Fe4Zn3 intermetallic [I4/mmm], (001) surface plane, 10.0 Å thick by BEEF-vdW => DOS within ~0.2 eV of E_F 0.730 states/eV per atom, spin polarization near the Fermi level 6.44 %, maximum local spin moment 2.244 Bohr magnetons
praseodymium bismuth oxide (Pr2BiO2) [I4/mmm], (101) surface plane, 3.8 Å thick by DFT-PBEsol => DOS within ~0.2 eV of E_F 2.622 states/eV per atom, maximum local spin moment 1.751 Bohr magnetons